Simulation summary

We ran DD-r2SCANH with spin-orbit coupling on Zn3MoN4 (Pmn21) and found that its excess of the smallest direct bandgap over the fundamental bandgap at the DD-r2SCANH level is 0.27 eV.

When GaCdPS (Pca2$_{1}$, No. 29) (temperature: 300) is calculated with r²SCAN, the lattice thermal conductivity along the c axis at 300 K (BTE, r2SCAN) is 12.10 W/m·K.

When Th3Bi2As (C2/m) is calculated with r2SCAN+rVV10, the theoretical band-gap energy is 0.00 eV.

When Mg$_{4}$Te$_{3}$Se (P$\bar{4}$3m, No. 215) (temperature: 300, bands: hse06, carriers: electrons, doping: 19) is calculated with AMSET without the carriers' screening of phonons (r2SCAN's bands fitted to HSE06's, with spin-orbit coupling), the AMSET-predicted Seebeck coefficient α at 300 K for 10¹⁹ cm⁻³ electron doping is -124 uV/K, the n-type PF_max at 300 K calculated with AMSET is 2.2 μW/(cm K²), the AMSET power factor at 300 K and optimal electron doping along the most favourable axis is 2.2 μW/(cm K²), the best-to-worst-axis S²σ ratio at 300 K from AMSET, at the electron concentration that maximizes the best-axis S²σ is 1.0 and the maximum n-type thermoelectric figure of merit at 300 K for an assumed κ$_{L}$ is 0.06.

When the (0001) surface of MoAlSi (P3212) is calculated with r²SCAN, the vacuum work function is 4.08 eV.

We ran DD-r2SCANH with spin-orbit coupling on beta-Sr$_{2}$SiO$_{4}$ (P2$_{1}$/c, No. 14) and found that its theoretical band-gap energy is 8.18 eV.

When barium lutetium oxide (Ba$_{2}$LuO$_{4}$) (I4/mmm, No. 139) is calculated with r²SCAN, the mass density is 6.96 g/cm³, the energy relative to the most stable decomposition products is 48 meV/atom, the cohesive energy of the solid is 5.81 eV per atom and the Fermi-level density of states is 0.61 per eV per atom.

We ran r2SCAN+rVV10 on the Tc-In compound TcIn (I4/mmm, No. 139) and found that its V/N is 18.6 Å^3/atom.

When Nd$_{4}$N$_{2}$Cl$_{3}$ (P$\bar{3}$m1, No. 164) is calculated with vdW-DF3-opt2 (remark: 4f moments left out), the magnetization M is 0.00 μB per atom.

When SrMg2Ag4 (I4/mmm) is calculated with r²SCAN, the theoretical band-gap energy is 0.00 eV.

We ran r²SCAN on CrB-type TaB and found that its width of the hyperbolic energy window is 0.00 eV, its C* is 8, its color coordinate L* is 78, its a* value is -1, its CIELAB b* is 8 and its plasma energy (minimum over polarisation directions) is 4.42 eV.

We ran HSE06 on silver gallium aluminum telluride (Ag$_{2}$GaAlTe$_{4}$) (I$\bar{4}$, No. 82) and found that its theoretical band-gap energy is 1.61 eV.

When hafnium zirconium carbide (HfZr$_{4}$C$_{5}$) (I4/mmm, No. 139) is calculated with phonons alone in r2SCAN, at 300 K, the electron λ$_{mfp}$ (300 K, r2SCAN) is 20.3 nm.

When Mg$_{7}$SiN$_{6}$ (Ibam, No. 72) is calculated with DD-RSH-CAM, the theoretical band-gap energy is 3.37 eV.

When the (331) surface of Al4AsP3 (P-43m) is calculated with r²SCAN (remark: may be polar), the γ$_{surf}$ is 1.26 J m⁻².

When the Ca-Pd-Bi compound Ca$_{2}$Pd$_{2}$Bi (Fdd2, No. 43) is calculated with r²SCAN, the width of the hyperbolic energy window is 0.00 eV, the C* is 9, the color coordinate L* is 76, the a* value is -2, the CIELAB b* is 9 and the plasma energy (minimum over polarisation directions) is 2.40 eV.